{"compound": "Sc3Ga5O12", "space_group": "P21/m", "method": "HSE06 hybrid DFT", "mean atomic volume [Å^3/atom]": 11.5}
{"compound": "SbP2", "space_group": "P2/m", "method": "r2SCAN+rVV10", "mean atomic volume [Å^3/atom]": 24.1}